DFT results

Mg2AgAlTe4 in I-42m, Al-site Ti (Ti_Al), on 1 of 5 sublattice sites / DD-PBE0 / theoretical gap between filled and empty levels: 2.052 eV / net spin moment of the cell: 1 μB / largest spin moment on one atom: 0.924 μB
Hf3SnS4Se4 in P3m1, S-site Sb (Sb_S) (site 2 of 4), on 1 of 12 sublattice sites / DD-r2SCANH / theoretical gap between filled and empty levels: 0.000 eV
Sr2ZnTeO6 in C2/m, N substituting for O (5-fold site), 1 in 24 / GGA-PBEsol / theoretical gap between filled and empty levels: 0.178 eV
AgSbS in Pnma, S-site P (P_S), on 1 of 8 sublattice sites / PBEsol+D3(BJ) / theoretical gap between filled and empty levels: 0.000 eV
Pb2As3O6Br in P21/m, Br-site S (S_Br), on 1 of 4 sublattice sites / HISS / theoretical gap between filled and empty levels: 2.320 eV / net spin moment of the cell: 1 μB / largest spin moment on one atom: 0.828 μB
ScO in R-3m, Ta substituting for Sc (6-fold site), 7.14% Ta / GGA-PBEsol / theoretical gap between filled and empty levels: 0.000 eV
InAlO3 in R3, neutral missing Al atom (V_Al) (site 1 of 2), 40-atom simulation cell / DD-RSH-CAM / theoretical gap between filled and empty levels: 3.268 eV / net spin moment of the cell: 3 μB / largest spin moment on one atom: 0.749 μB
MgCu2GeTe4 in I-42m, Te-site As (As_Te), doped with 12.5% arsenic / DFT-LDA / theoretical gap between filled and empty levels: 0.000 eV